First-principles data

formula & symmetry & case & method & remark & formation energy [eV] \\
\hline
Na$_{2}$HOBr & P2$_{1}$/m & neutral V$_\text{Na}$ (4-fold site), 30-atom cell, from the pure elements & r2SCAN+D4 & doubtful: it includes the strain energy of another functional's geometry & 4.4 \\
ordered CdS$_{0.6}$Se$_{0.4}$ & Immm & neutral V$_\text{Se}$, 30-atom cell, from the pure elements & r2SCAN & - & 2.6 \\
Al$_{6}$Ag & R$\bar{3}$m & neutral Ag$_\text{Al}$ (site 1 of 3), 28-atom cell, Ag-rich & MS0 & doubtful: it includes the strain energy of another functional's geometry & -0.2 \\
Pd$_{3}$CaS$_{4}$ & Pm$\bar{3}$n & neutral V$_\text{Pd}$, 32-atom cell, from the pure elements & r2SCAN-L & - & 2.3 \\
ordered Sn$_{0.5}$Ge$_{0.5}$Si$_{2}$N$_{4}$ & I$\bar{4}$ & neutral Ge$_\text{Si}$, 28-atom cell, from the pure elements & r2SCAN+rVV10 & - & 2.6 \\
ordered Hg$_{0.5}$Cd$_{0.5}$S$_{0.5}$Te$_{0.5}$ & R3m & neutral V$_\text{Te}$, 28-atom cell, from the pure elements & MACE-MPA-0+D3(BJ) (machine-learned potential) & - & 1.4 \\
Rh$_{2}$V$_{3}$Ta$_{3}$ & R32 & neutral v$_\text{Ta}$, 32-atom cell, from the pure elements & optB88-vdW & doubtful: it includes the strain energy of another functional's geometry & 3.2 \\
Sc7GaN8 & C2/m & neutral Ga-on-Sc antisite (site 3 of 4), 32-atom cell, from the pure elements & r2SCAN+rVV10 & doubtful: it includes the strain energy of another functional's geometry & 4.5 \\
CaKRbH$_{4}$ & I4mm & neutral V$_\text{K}$, 35-atom cell, from the pure elements & SCAN+rVV10 & doubtful: it includes the strain energy of another functional's geometry & 3.7 \\
Ti$_{2}$HfGe$_{2}$ & P4/mbm & neutral V$_\text{Hf}$, 30-atom cell, from the pure elements & r2SCAN & - & 3.1 \\
MgRh2Si & Fm-3m & neutral Rh vacancy, 32-atom cell, from the pure elements & OFR2 & - & 1.1 \\
ordered YPt$_{2}$Ge$_{0.5}$Si$_{1.5}$ & P$\bar{4}$m2 & neutral V$_\text{Si}$ (4-fold site), 30-atom cell, from the pure elements & r2SCAN & - & 1.0 \\
AgRhMg$_{3}$ & Cmcm & neutral C$_\text{i}$, 30-atom cell, from the pure elements & PET-OMat-S (machine-learned potential) & - & 1.6 \\
Al$_{3}$GaN$_{3}$P & Amm2 & neutral Al$_\text{Ga}$, 64-atom cell, from the pure elements & BEEF-vdW & doubtful: it includes the strain energy of another functional's geometry & -1.3 \\
YScTe & P4/nmm & neutral Sc vacancy, 24-atom cell, from the pure elements & r2SCAN+SOC & doubtful: it includes the strain energy of another functional's geometry & 0.1 \\
Al$_{2}$MgSe$_{4}$ & I$\bar{4}$ & neutral V$_\text{Mg}$, 35-atom cell, from the pure elements & PBEsol & - & 4.7 \\